Calculated properties

Task: estimate the rev-vdW-DF2 result for CH3CHC adsorbed on Si/Ti-terminated Ti5Si3(0001) (remark: the program warned about an electronic state).
Answer: net Bader charge of the adsorbate -1.50 e, ΔΦ (after minus before adsorption) at one adsorbate per 1.44 nm² -0.30 eV and largest harmonic frequency of the adsorbed species 3032 cm-1

Task: estimate the r²SCAN result for lanthanum interstitial in amorphous MgSiO3 (charge 0, mean over cells' lowest sites) (remark: not checked against measurements; a learned potential made the glass; charge or spin leaves the guest in some cells; the glass settled further in some cells).
Answer: formation energy in the La-rich limit (bulk La reference) -0.09 eV and solution energy (atomic La reference) -4.02 eV

Task: estimate the PBEsol ΔSCF on r2SCAN+rVV10 geometries result for a Mo atom (bonded to 6 C) of intact adsorbed Mo(CO)6 on bare anatase-phase TiO2 (101) substrate (coverage 0.86 per nm²) (remark: not checked against measurements; less sure for a transition metal in a compound).
Answer: core-level Mo 3d5/2 binding-energy shift relative to Mo bonded to 6 C in gaseous hexacarbonylmolybdenum -0.32 eV

Q: What does r²SCAN give for an In atom (neighbours O at 2.12, 2.17, 2.18, 2.21, 2.22 and 2.32 Å; nearest metal In at 3.27 Å; 5.33 Å from the defect) at an O vacancy holding one H (charge 0; as H on metal; the missing O was bonded to 2 In and 1 Ga; nearest metals In at 2.0 Å, Ga at 2.2 Å, Ga at 2.9 Å, In at 3.3 Å and In at 3.6 Å) in amorphous In-Ga oxide (In:Ga = 3:1) (remark: a learned potential made the glass; it may ionize in a larger cell; this form is never the stable one in HSE06)?
A: The N_s↑ − N_s↓ in the atom's PAW sphere is 0.009 electrons, the spin-up minus spin-down p occupancy of the atom's PAW sphere is 0.002 electrons and the n_d↑ − n_d↓ in the atom's PAW sphere is 0.001 electrons.

Task: estimate the r2SCAN+rVV10 result for one H2S molecule on free-standing monolayer h-BN with a 16-atom hole (four rings, fused as in pyrene) whose 10 rim atoms each carry one H (the relaxed defect's two sides differ, and one is called the upper, in its physisorption well on the upper side).
Answer: r_max(S–H) of the molecule 1.342 angstrom, maximum displacement magnitude u_max among sheet atoms 0.42 angstrom and total magnetic moment 0.00 Bohr magnetons

Q: What does r2SCAN+rVV10 give for Mg-substituted wurtzite ZnS (8.33% cation-site substitution) (stress-free, one quasi-random Zn44Mg4S48 cell, lowest unconstrained path found for polarization reversal in 48 formula units)?
A: The V_TS per cation is 40.18 Å3, the axial ratio c/a at the transition state is 1.640 and the calculated band gap (at the transition state) is 2.8 eV.

Task: estimate the r2SCAN+rVV10//rev-vdW-DF2 result for RuCl2(CO)2(a) → RuCl(CO)2(a) + Cl(a) on RuAl(110)-Al/Ru (remark: this method puts whole depositions too far uphill; the slab's lower magnetic state isn't used).
Answer: surface reaction energy ΔE, each adsorbate in its own cell 0.01 eV

Q: What does a mean-field microkinetic model on rev-vdW-DF2 (worse than guessing on published processes) give for thermal atomic layer deposition of nickel on Ni(111) from Ni(dmap)2, O2 and CH3OH dosed in that order (doses: 10 Pa for 2 s then 100 Pa for 10 s then 100 Pa for 10 s, with 5 s purges, dmap: 1-dimethylamino-2-propoxide) (remark: this model missed its lab check; may miss an oxide, with no Hubbard U; the model has no sink for the precursor's carbon, so any that stays limits growth; saturation is unsure, as dense layers rebuild the surface; unlimited, CVD-like growth from an endless supply of gas, with solid C favoured)?
A: The net Ni GPC at 300 °C is 33 atoms/nm².

Q: What does binary-encounter-Bethe (BEB) theory on G0W0 levels//ωB97X-D3(BJ) give for gaseous Rh(acac) (name: (acetylacetonato)rhodium) (remark: not checked against measurements; a ground state's spin is unsure; spin-contaminated)?
A: The total electron ionization (EI) cross-section maximum is 24.6 Å² and the electron ionization (EI) cross-section peak energy is 76 eV.

Task: estimate the PBEsol on HSE06 geometries result for interstitial Pt in 4H-SiC (P63mc) (4H polytype, charge -1, spin 1/2, about C1 symmetry).
Answer: total spin population on the C atoms 0.41 electrons, total spin population on the Pt atoms 0.01 electrons and total spin population on the Si atoms 0.59 electrons

Task: estimate the PBEsol ΔSCF on r2SCAN geometries result for an O atom (bonded to 1 Si at 1.66 Å and 3 Al at 1.96 to 2.05 Å; bonded to the added Si; 3.2 Å into the amorphous Al2O3 from the electrode's outer plane) at Si on Al's site (3.1 Å into the amorphous Al2O3 from the electrode's outer plane) in a stack of W(110)/a-Al2O3/W(110) stack with 6.2 extra O atoms per nm² (remark: atoms' shifts narrowly missed their lab check; one small model of the interface; the stack has a lower, rebuilt form; includes a wider rearrangement of the stack; the oxide's binding energies are probably too high).
Answer: O 1s BE (vs. E_F, calibrated to one measured line) 533.17 eV

Q: What does LDA on r2SCAN+rVV10 geometries give for a (10-10)-cut slab of B4 (wurtzite, P63mc) AlN with 6 cationic layers and vacuum on both sides (3×2 cell, bare, doped with 1 La for Al per 92 Å² cell, dopants in the middle layers) (remark: not checked against measurements)?
A: The solution energy (taking up rock-salt LaN and giving off wurtzite AlN) is 2.563 eV per La and the absolute change in vacuum-level offset upon doping is 0.11 eV.

Q: What does ωB97X-D3(BJ) give for the protonolysis reaction GaH(CH3)2(g) + H2(g) → GaH2(CH3)(g) + CH4(g)?
A: The ΔS‡ (298 K, 1 bar, singlet path, vs. separated reactants) is -115.4 J/(mol K) and the zero-point vibrational energy contribution to the enthalpy of activation from separated reactants along the singlet path is 13.1 kJ/mol.

Q: What does r²SCAN give for an O atom (bonded to 4 In; 2.99 Å from the defect) at an O vacancy holding one H (charge +1; as H on metal; the missing O was bonded to 4 In; nearest metals In at 2.1 Å, In at 2.1 Å, In at 2.5 Å, In at 2.9 Å and Zn at 3.7 Å) in amorphous In-Ga-Zn oxide (In:Ga:Zn = 10:1:1) (remark: not checked against measurements; a learned potential made the glass; without the cell's charged background, about 0.2 eV higher per unit of positive charge; with the core hole its sign may differ)?
A: The O 1s binding energy shift in the initial-state approximation, relative to the O mean in the pristine film is 0.26 eV and the initial-state contribution to the O 1s binding energy shift, referenced to the same atom with no defect present is 0.21 eV.

Q: What does r2SCAN+rVV10 give for one He atom in amorphous TiSi2O6 (at one cell's bottleneck, in a ring of 1 Ti, 7 Si and 8 O atoms, centred 1.73 Å from the nearest atom of the undisturbed glass, closest contact He to O 2.40 Å) (remark: not checked against measurements; a learned potential made the glass)?
A: The E_TS − E_gas for permeation (TS: highest point of the easiest path through the glass, gas: free-gas reference state) is 0.22 eV, the diffusion activation energy E_D (maximum along the most favourable pathway through the glass, measured from the most stable site) is 0.26 eV and the ΔZPE (permeation barrier) is 0.04 eV.

Q: What does PBEsol ΔSCF on r2SCAN+rVV10 geometries give for an Al atom (bonded to O and 2 C, and to O of the surface) of intact adsorbed AlMe2(OiPr) on bare m-ZrO2(-111) surface (coverage 0.75 per nm²) (remark: its lab check passed, but had no case like this; its calibration, in a metal, may not carry over)?
A: The Al 2p3/2 binding energy (referenced to the vacuum level of the adsorbate-free surface, calibrated to one measured line) is 78.20 eV.